First-principles data

CoRuSi2Ti2 (R3m) was studied in HSE06, where its cell volume per atom equals 15.2 Å^3/atom.